DFT results

1. La$_{6}$FeNi$_{2}$ [P2$_{1}$/c, #14]: DFT (r2SCAN) electrons per atom (filled shells, Ni 3d) 8.9, band centre from the Fermi level (filled shells, Ni 3d) -1.91 eV
2. Al2UO6 [C2/m]: DFT (r2SCAN) electrons per atom (filled shells, Al 3p) 0.6, band centre from the valence band top (filled shells, Al 3p) -3.70 eV, electrons per atom (filled shells, U 6d) 1.6, band centre from the valence band top (filled shells, U 6d) -3.78 eV, electrons per atom (filled shells, U 5f) 2.4, band centre from the valence band top (filled shells, U 5f) -2.05 eV
3. C$_{10}$H$_{11}$BrN$_{3}$O$_{3}$Re [P-1, #2]: r2SCAN+rVV10 electrons per atom (filled shells, Re 5d) 5.8, band centre from the valence band top (filled shells, Re 5d) -2.42 eV, electrons per atom (filled shells, C 2p) 2.6, band centre from the valence band top (filled shells, C 2p) -5.25 eV, electrons per atom (filled shells, O 2p) 4.5, band centre from the valence band top (filled shells, O 2p) -5.87 eV
4. Cs2Au3Tl [Pmma]: DFT (r2SCAN) electrons per atom (filled shells, Tl 6p) 2.1, band centre from the Fermi level (filled shells, Tl 6p) -1.98 eV